{"formula": "cubic BP", "case": "Co-for-B substitution (CoB), q = +1, 1 unpaired spin", "xc": "PBEsol", "remark": "rough, as its spin state depends on the k-points", "distance from Co to P (the 3 nearest P) [Å]": 2.10, "stretching force constant between Co and P (the 3 nearest P) [eV/Å²]": 12.8, "distance from Co to P (the 4th nearest P) [Å]": 2.10, "stretching force constant between Co and P (the 4th nearest P) [eV/Å²]": 13.6}